Formula & Symmetry & System & Method & Remark & Surface formation energy [J/m^2] \\
\hline
(201) monoclinic NaHf$_4$P$_5$ surface & C2/m & - & r2SCAN meta-GGA & - & 0.91 \\
BeInF3 & Pbca & (101) surface & r2SCAN+rVV10 & - & 0.28 \\
Ac2O3 & P-3m1 & (0001) surface & r2SCAN meta-GGA & - & 0.82 \\
(001) tetragonal BaPt$_3$Al$_4$ surface & P4/mmm & - & r2SCAN meta-GGA & - & 0.86 \\
tetragonal Bi$_2$O$_2$Se (bismuth oxyselenide) & I4/mmm & (001) surface & r2SCAN+rVV10 & may be polar & 1.67 \\
(10$\bar{1}$3) trigonal Ba$_2$ThN$_2$ surface & P$\bar{3}$m1 & - & r2SCAN+rVV10 & - & 0.58 \\
(0001) trigonal SrAl$_2$H$_2$ surface & P$\bar{3}$m1 & another termination & r2SCAN+rVV10 & - & 1.03 \\
PbHfO4 & Cmmm & (310) surface & r2SCAN+rVV10 & may be polar & 1.40 \\